First-principles data

Formula, Space group, Method, Shear modulus [GPa], Young's modulus [GPa]
orthorhombic Na3Fe2RhAs3, Pmmn, r²SCAN, 29, 72
orthorhombic Cs2K4Pd3C6, C222_1, r²SCAN, 13, 35